[r2SCAN+rVV10] bare W(110), band of the symmetric C-H stretch of CH2 bonded to C and S (one mode per cell) at the reacting site after the step EtSH → SEt* + H* (EtSH dissociates at a bond to H), 1.1 nm² cell (remark: the product may have lower forms): mean length of the stretching bonds = 1.092 Å, Cartesian force constant between the bond's two atoms (along the bond) = 30.6 eV/Å²
[r2SCAN+rVV10 on rev-vdW-DF2 geometries] clean gold (111) surface, ordered monolayer of the carboxylic acid C8H8O2 (R-COOH → RCOO* + ½ H2, R = benzyl), 4.58 molecules per nm², 2 per cell (remark: not checked against measurements; without the herringbone reconstruction): reaction energy per molecule (from the uncoated surface and the gas, negative if favourable) = -0.22 eV, work function of the uncoated surface = 5.29 eV
[r2SCAN+rVV10] (101) surface of α-cristobalite SiO2 with 4.9 Q³ silanols/nm², gain peak (mostly the O-H stretch of weakly hydrogen-bonded OH bonded to Si; the lower in wavenumber of 2 such) in the infrared difference spectrum (after less before, reacting groups only, field normal to the surface, 20 cm-1 line width) of the step O-H* + HfI4 → O-HfI3* + HI, 1.6 nm² cell (remark: not checked against measurements; the product may have lower forms): infrared intensity gained (per cell, as that of one line of the same height) = 120 km/mol
[HSE06 at r2SCAN's lattice] 4H-silicon carbide (P6_3mc, #186), complex formed by a vanadium-for-Si substitution and the H interstitial, 4H polytype, charge -1, nearly C3v symmetry: bond length H-V (at the defect) = 1.659 Å
[r²SCAN] amorphous oxide with a metal composition of In:Ga:Zn = 3:2:1, In atom (bonded to 5 O; 3.84 Å from the defect) at an O vacancy holding one H (charge +1; as H on metal; the missing O was bonded to 1 In, 2 Ga and 1 Zn; nearest metals Ga at 1.8 Å, In at 2.0 Å, Ga at 2.6 Å, Zn at 3.1 Å and Ga at 3.2 Å) (remark: such values missed their lab check, which had only other elements; a learned potential made the glass): quadrupole coupling C_Q of ¹¹⁵In = -228 MHz, field-gradient asymmetry η = 0.61
[r²SCAN] Si3≡Si• dangling bond near the SiO2/Si(001) interface, 0.7 Å into the Si from interface 2, total charge +1, reaction: Si-H → bare Si + H in a nearby bond (remark: one path at one site in one model; the products have a lower arrangement; the same calculation in HSE06 missed its lab check): energy of the final state relative to the neutral passivated site alone and a hole at the valence edge of Si = 1.99 eV
[RPBE//rev-vdW-DF2] SiCl2N(CH3)2* dissociation to SiClN(CH3)2* and Cl* on NiSi(010) with mixed Ni/Si termination (indexed with b < a < c) (remark: the barrier may be too low, as DFT didn't follow the whole path): activation barrier from the adsorbed reactant = 0.40 eV
[rev-vdW-DF2] Si2Cl6 adsorbed on Si-terminated TaSi2(10-12) precovered with 6.5 Br per nm², 1.53 nm² cell: net Bader charge on the adsorbate = -0.01 e, work function change on adsorption = -0.07 eV, highest harmonic wavenumber of the adsorbate = 584 cm-1
[GGA-PBEsol] single Co adatom at a close-packed step of Mo(110) (remark: the same calculation in r2SCAN+rVV10 missed its lab check on metal adatoms; functionals disagree on its spin): adsorption energy at the step's foot, from the free atom (negative if bound) = -5.671 eV
[rev-vdW-DF2] CH2 adsorbed on Ir(100): shortest bond from adsorbate C to surface Ir = 2.08 Å, C-H bond length within the adsorbate = 1.10 Å
[PBEsol on HSE06 geometries] wurtzite zinc oxide, Pb_Zn, charge +1, spin 1/2, about C3v symmetry, nucleus: O with 4 Zn at 1.98 to 2.02 Å, 3.16 Å from the atom with the most spin: isotropic ¹⁷O hyperfine coupling a = -2.15 MHz, axial ¹⁷O hyperfine coupling b (A∥ = a + 2b) = -2.21 MHz, quadrupole coupling eQVzz/h of ¹⁷O = 0.41 MHz, net spin on the atom (in its Voronoi cell) = 0.013 electrons
[TASK] C on Si's site near the interface of SiO2 on 4H-SiC(11-20), 0.6 Å into the amorphous SiO2 from interface 2, at a site bonded to 1 C + 3 O (remark: one site in one model; shallow levels aren't counted; involves a charge that breaks a bond of the interface's own; its depth differs with its charge): stable charge with the Fermi level at the VBM of 4H-SiC = 2 e, stable charge with the Fermi level at the CBM of 4H-SiC = -2 e
[PBEsol on HSE06 geometries] ordered Hf0.5Zr0.5O2 (Pc, #7), W_Hf-V_Hf complex, polar orthorhombic phase, Hf and Zr in alternate (001) planes, charge -3, spin 1/2, about C1 symmetry, nucleus: Zr with 7 O at 2.03 to 2.26 Å, 3.42 Å from the atom with the most spin (remark: hardly checked against measurements for such a metal; the isotropic part is numerically unsure by about 3 MHz; the isotropic part lacks core polarization): isotropic ⁹¹Zr hyperfine coupling a = -6.52 MHz
[DD-PBE0 on HSE06 geometries] IGZO (P2/m, #10), Os_Ga, Ga and Zn ordered in rows, charge 0, spin 3/2, about Cs symmetry, nucleus: Os with 5 O at 1.95 to 2.22 Å, part of the defect and with the most spin: net spin on the atom (in its Voronoi cell) = 2.203 electrons
[HSE06 ΔSCF on r2SCAN+rVV10 geometries] hydroxylated monoclinic HfO2(-111), with 2.3 terminal OH and 2.3 bridging OH per nm², surface Hf atom (bonded to 6 O, and to I of the adsorbate; 1.8 Å below the adsorbate-free surface's top heavy atom; one of 2 alike) beside intact adsorbed SiI4, coverage 0.76 per nm² (remark: its lab check passed, but had no case like this; partly dissociated, with a bond stretched by over 18%; its calibration, in a metal, may not carry over; at best metastable, as a reacted form is lower; less sure for a transition metal in a compound): core-level Hf 4f7/2 binding energy (from the vacuum level of the adsorbate-free surface, calibrated to one measured line) = 21.38 eV
[PBEsol on r2SCAN geometries] rhodium silicide (Pnma, #62), vanadium-for-Rh substitution, rich limits set by the pure elements or spontaneous vacancies, ignoring other compounds (remark: not checked against measurements): solution energy (Rh-rich, V from bulk V) = 1.58 eV, solution energy (Si-rich, V from bulk V) = -0.19 eV
[r2SCAN+rVV10] clean AlAs(110), reaction Mg (adatom) + Al (top layer) → Mg (top layer) + Al (adatom) (incorporation of an adatom), 1.36 nm² cell: Bader charge of the Mg atom (as an adatom) = 1.26 e, Bader charge of the Mg atom (in the top layer) = 1.57 e
[harmonic transition-state theory on r2SCAN+rVV10//rev-vdW-DF2] elementary step Pt(CH2CHCH2)2* + H* → Pt(CH2CHCH2)* + CH3CHCH2* on Pt(111) (remark: the same calculation in rev-vdW-DF2 missed its lab check on barriers; the saddle is only one stage's, and another may be higher; DFT didn't follow the whole path): log10 of the forward rate constant in s⁻¹ (200 °C, per site at unit coverages) = 1.1, log10 of the forward rate constant in s⁻¹ (300 °C, per site at unit coverages) = 3.4, log10 of the forward rate constant in s⁻¹ (400 °C, per site at unit coverages) = 5.0, log10 of the backward rate constant in s⁻¹ (300 °C, per site at unit coverages) = 3.6
[TASK] an As vacancy near the interface of pseudomorphic In0.5Al0.5As on In0.5Ga0.5As(001), 3.7 Å into the In0.5Ga0.5As from interface 1, at a site bonded to 2 Ga + 2 In (remark: one site in one model; not converged with the cell's size; the same calculation in HSE06 missed its lab check): transition level above valence band of In0.5Ga0.5As (+1/-1) = 0.70 eV
[harmonic transition-state theory on r2SCAN+rVV10//rev-vdW-DF2] step in which adsorbed Cu(dmap)2 gives adsorbed Cu(CH3N(CH3)CH2C(CH3)O)(dmap) and adsorbed H on Al-terminated θ-CuAl2(001) precovered by 5.5 C2H5 per square nanometre, 1.83 nm² cell, dmap: 1-dimethylamino-2-propoxide (remark: the same calculation in rev-vdW-DF2 missed its lab check on clean surfaces' barriers; the surface itself rearranges; the layer rearranges into a higher form than its reference, and a lower one may exist; may be too fast, as any rise to the separated fragments isn't counted): log10 of the reaction probability per collision from the gas (300 °C, if the layer doesn't block it) = -13.1
[PBEsol ΔSCF on r2SCAN+rVV10 geometries] Si(111) with a full monolayer of H, one bound to each top Si atom, Cl atom (in ClOS; bonded to S) of reacted SOCl2 (split into ClOS (on Si) and Cl (on Si)), coverage 0.87 per nm² (remark: its lab check passed, but had no case like this; other products may be lower; less sure, as electrons probably drifted into a level that the hole pulls down): core-level Cl 2p3/2 binding energy (from the vacuum level of the adsorbate-free surface, calibrated to one measured line) = 204.58 eV
[GGA-PBEsol] zinc blende gallium arsenide (F-43m, #216), Zn_i, charge +1, 1 unpaired electron (remark: from a small supercell, whose images affect the defect strongly): on-site force constant of Zn (in any direction) = 4.6 eV/Å²
[r2SCAN+rVV10] Ge3≡Ge• dangling bond near the HfO2/Ge(001) interface, 0.7 Å into the Ge from interface 2, the lower (001) face of Ge against HfO2, total charge 0, reaction: Ge-H + H′2 → Ge-H′ + HH′ (remark: one path at one site in one model; an end point may not be fully relaxed; not checked against measurements): energy of the final state relative to the neutral passivated site alone and H2 in the gas = -0.08 eV
[DD-r2SCAN] rutile titanium dioxide, Co_Ti, net spin 4 μB at charge -1 and 3 μB at charge -2 (remark: the spin is unsure; depends on the cell's size): transition level above valence band (-1/-2) = 1.42 eV, transition level below conduction band (-1/-2) = 2.06 eV
[rev-vdW-DF2] Ru(cyclo[CH2CHCHCHCHCH])(PhEt) adsorbed on Ru(10-11), PhEt: ethylbenzene (remark: an adsorbate's ring lies on the surface, and has nearly left its metal): shortest bond from adsorbate Ru to surface Ru = 2.32 Å, shortest bond from adsorbate C to surface Ru = 2.13 Å, longest C-C bond length within the adsorbate = 1.53 Å, longest Ru-C bond length within the adsorbate = 2.18 Å
[HSE06 on r2SCAN geometries] amorphous GaZnO_x (Ga/Zn = 1/1), O atom (bonded to 3 Ga at 1.84 to 1.91 Å), defect-free, quenched sample 3 (remark: such values missed their lab check; a learned potential made the glass): quadrupole coupling C_Q of ¹⁷O = 5.78 MHz
[r²SCAN] 4H-SiC (P63mc) doped with 7.6×10²⁰ cm⁻³ Bi (1.56% of the C sublattice), periodic array of neutral dopants, site beside 4 Si (hexagonal), at the undoped r2SCAN lattice, site symmetry 3m, no spin-orbit coupling (remark: not checked against measurements; another form is close in energy, and other methods may prefer it): Fermi level above the conduction band edge (undoped host with as many electrons in rigid bands) = 0.290 eV, density of states at the Fermi level (undoped host with as many electrons in rigid bands) = 5.7e+21 per eV per cm³
[r2SCAN+rVV10] a free-standing (101) film of 6 cation layers cut from tetragonal (P42/nmc) Hf0.5Zr0.5O2, indexed on a 3.6 × 3.6 × 5.2 Å cell, Hf and Zr in alternate planes, bare, doped with 1 Zn for Hf and 1 O vacancy per 45 Å² cell, dopants in the middle layers (remark: not checked against measurements; the doped film is only metastable; includes a rearrangement of a face): solution energy (taking up wurtzite ZnO and giving off monoclinic HfO2) = 1.503 eV per Zn, magnitude of the change on doping in the vacuum-level step = 0.23 eV
[ωB97M-V//ωB97X-D3(BJ)] gas-phase ion-pair formation e⁻ + GaMe3(py) → GaMe3⁻ + pyridine⁺ + e⁻, py: pyridine (remark: not checked against measurements): thermochemical threshold energy at 0 K = 10.08 eV
[r2SCAN+rVV10 on rescaled r2SCAN geometries] MoN (Pnma), interstitial Cl, most stable site, Cl taken from Cl2 gas (remark: not checked against measurements; the defect's cell may have distorted, which slightly raises its energy; the small cell strains the interstitial, raising its energy): solution energy (without zero-point energy) = 5.69 eV, solution energy (with zero-point energy from r2SCAN) = 5.74 eV
[r²SCAN] amorphous InZnO_x (In/Zn = 1/1), O atom (bonded to 1 In and 3 Zn; 2.96 Å from the defect) at an O vacancy (charge 0; the missing O was bonded to 4 In; nearest metals In at 1.4 Å, In at 2.0 Å, In at 2.4 Å, In at 2.5 Å and Zn at 3.3 Å) (remark: not checked against measurements; a learned potential made the glass; with the core hole its sign may differ): initial-state O 1s binding-energy shift (relative to its element's mean in the defect-free film) = 0.61 eV, initial-state O 1s binding-energy shift (relative to the same atom without the defect) = 0.16 eV
[r²SCAN] amorphous In-Ga oxide (In:Ga = 1:5), O atom (bonded to 2 In and 2 Ga; 3.56 Å from the defect) at interstitial H (charge +1; as a hydroxyl; nearest metals Ga at 2.3 Å, Ga at 2.5 Å, Ga at 2.7 Å, In at 2.9 Å and In at 3.1 Å) (remark: not checked against measurements; a learned potential made the glass; without the cell's charged background, about 0.2 eV higher per unit of positive charge; with the core hole its sign may differ): initial-state O 1s binding-energy shift (relative to its element's mean in the defect-free film) = -0.30 eV, initial-state O 1s binding-energy shift (relative to the same atom without the defect) = 0.28 eV